DFT results

We ran r2SCAN+SOC on conduction-band electrons in C54 RuAl2 (remark: The undoped crystal's own electrons and holes change the coefficient by 10 μV/K or more up to 10¹⁹ per cm³ at 300 K, up to 10²⁰ at 600 K and up to 10²⁰ at 900 K, and the second set's often at heavier doping and lower temperature too. Those values, of which some even have their sign reversed, hang on the gap, and on giving electrons and holes the same relaxation time. HSE06 gives these bands a gap of 0.58 eV) and found that its S at carrier concentration 1e+18 cm⁻³ and T = 300 K is 25 μV K⁻¹, its S at carrier concentration 1e+19 cm⁻³ and T = 300 K is -372 μV K⁻¹, its S at carrier concentration 1e+20 cm⁻³ and T = 300 K is -214 μV K⁻¹ and its S at carrier concentration 1e+21 cm⁻³ and T = 300 K is -80 μV K⁻¹.